DFT results

formula	symmetry	system	functional	remark	result
HfTi2C2	R-3m	(11-20) surface, 9.4 Å film	r²SCAN	-	D(E) averaged from about 0.2 eV below to about 0.2 eV above EF 0.661 states/eV per atom
C2Nb2Ta	R-3m, no. 166	(11-20) face, film 7.8 angstroms in thickness	HSEsol+SOC	-	D(E) averaged from about 0.2 eV below to about 0.2 eV above EF 0.459 states/eV per atom
Al4Ge2NiSc2	I4/mmm, no. 139	(0 0 1) face, film 9.3 angstroms in thickness	HSEsol	-	D(E) averaged from about 0.2 eV below to about 0.2 eV above EF 0.455 states/eV per atom
Al2Co2Ni3	C2/m, no. 12	(1 0 0) face, film 3.7 angstroms in thickness	r²SCAN	-	D(E) averaged from about 0.2 eV below to about 0.2 eV above EF 0.857 states/eV per atom; degree of spin polarisation around EF -51.15 %; highest spin moment of any atom 1.780 Bohr magnetons
Nb4VMn5	P4/mmm	(110) surface, 8.5 Å film	r²SCAN+rVV10	doubtful	D(E) averaged from about 0.2 eV below to about 0.2 eV above EF 0.675 states/eV per atom; degree of spin polarisation around EF -4.54 %; highest spin moment of any atom 3.133 Bohr magnetons
TeTi5	Cmmm, no. 65	-	MVS	-	D(E) averaged from about 0.2 eV below to about 0.2 eV above EF 1.051 states/eV per atom
C2N2Ti3V	Cm, no. 8	-	GGA-PBEsol	-	D(E) averaged from about 0.2 eV below to about 0.2 eV above EF 0.411 states/eV per atom; GH 206.1 GPa; Hill Young's modulus EH 501.0 GPa; isotropic Poisson ratio (VRH) 0.216; polycrystalline longitudinal sound velocity 10.18 km/s; transverse sound velocity vt of the polycrystalline aggregate 6.127 km/s
SrAuP	Immm	-	r²SCAN+SOC	-	D(E) averaged from about 0.2 eV below to about 0.2 eV above EF 0.050 states/eV per atom